First-principles data

LDA run on GaAl5PAs5 (space group Pm), neutral F interstitial defect (F_i), supercell size: 24 atoms, reference: pure elements (remark: doubtful: it includes the strain energy of another functional's geometry) finished: E_f = -2.92 eV
PBEsol run on Sc2O2S (scandium oxysulphide) (space group P63/mmc), neutral vacancy on the O sublattice (V_O), supercell size: 30 atoms, reference: pure elements finished: E_f = 5.90 eV
PBEsol run on rutile-type iridium dioxide, neutral vacancy on the O sublattice (V_O), Ir-rich case, periodic cell with 24 atoms (remark: doubtful: it includes the strain energy of another functional's geometry) finished: E_f = 2.62 eV
LDA run on InAl2N3 (space group Cm), neutral N vacancy (site 1 of 6), 36-atom cell, from the pure elements finished: E_f = 3.50 eV
PBE run on Co2Si (space group Pnma), neutral Co-on-Si antisite, 24-atom cell, Si-rich finished: E_f = 2.61 eV
PBEsol run on Sn4S5TeSe2 (space group Cm), neutral Se-on-S antisite (site 3 of 4), 24-atom cell, from the pure elements finished: E_f = 0.20 eV
PBEsol run on tantalum niobium phosphide TaNbP2 (space group Cm), neutral vacancy on the P sublattice (V_P) (site 6 of 6), supercell size: 36 atoms, reference: pure elements finished: E_f = 4.49 eV
SevenNet-0+D3(BJ) (machine-learned potential) run on InGaAl4P4As2 (space group C2), neutral vacancy on the Al sublattice (V_Al) (site 4 of 4), supercell size: 48 atoms, reference: pure elements finished: E_f = 2.64 eV